DFT results

Si: silicon with 1 Pt and 3 H added, in charge state +1, structure 5f8b08 was studied in r2SCAN, where its energy relative to the initial configuration equals -0.41 eV.

Ge: the Ge(001) surface with 3 P and 3 H added, structure 1bff27 was studied in PBEsol, where its energy relative to the initial configuration equals 0.16 eV.

HfO2: monoclinic HfO2 with 2 N added and 1 O removed, in charge state −2, structure 24a362 was studied in PBEsol, where its energy relative to the initial configuration equals -2.52 eV.

GaN: GaN with 1 C and 3 F added, in charge state −1, structure e5f2c5 was studied in PBEsol, where its energy relative to the initial configuration equals -0.03 eV.

SiC: 4H-SiC with 1 N added, and 1 C and 1 Si removed, in charge state −1, structure b1f64d was studied in PBEsol, where its energy relative to the initial configuration equals -1.82 eV.

ZrO2: monoclinic ZrO2 with 1 Cl, 1 Nb and 1 O added, and 1 Zr removed, structure 04587a was studied in PBEsol, where its energy relative to the initial configuration equals 1.09 eV.

Within PBEsol, In2O3: In2O3 with 3 O removed, in charge state +2, structure 6ba295 is found to have an energy relative to the initial configuration of -0.06 eV.

Within PBEsol, Ru: the Ru(0001) surface with 3 N and 3 H added, and 1 Ru removed, structure 591b37 is found to have an energy relative to the initial configuration of 0.26 eV.

Within PBEsol, InP: InP with 1 Be, 1 Mg and 2 H added, and 2 In removed, structure b021b9 is found to have an energy relative to the initial configuration of 0.20 eV.

GaAs: GaAs with 3 As removed, in charge state −1, structure b00786 was studied in PBEsol, where its energy relative to the initial configuration equals 0.76 eV.

Within r2SCAN, WS2: monolayer WS2 with 1 O and 2 H added, and 2 W removed, structure 80d00f is found to have an energy relative to the initial configuration of -1.68 eV.

Within PBEsol, Al2O3: α-Al2O3 with 1 Mg and 2 H added, and 1 Al removed, in charge state +1, structure c34080 is found to have an energy relative to the initial configuration of -0.23 eV.

Within r2SCAN, SiO2: α-quartz with 2 O added, structure da75fe is found to have an energy relative to the initial configuration of -3.76 eV.

AlN: AlN with 1 Ge added, and 1 Al and 2 N removed, in charge state −1, structure fec0ef was studied in r2SCAN, where its energy relative to the initial configuration equals -1.07 eV.